Calculated properties

Task: estimate the MACE-MPA-0+D3(BJ) (machine-learned potential) result for Zn2Hg2STe3 in P3m1, #156.
Answer: atomic volume 30 Å³ per atom